Computed values

At the GGA-PBE level, monoclinic ordered Al$_{0.5}$Ga$_{1.5}$O$_3$ (space group Cm) shows an energy of mixing from Al2O3 and Ga2O3 in the C2/m structure of 1.250 meV/atom.